{"formula": "In2AlGaPAs3", "sg": "Cm", "xc": "optPBE-vdW", "highest Γ-point phonon frequency of the simulation cell [cm^-1]": 367.6}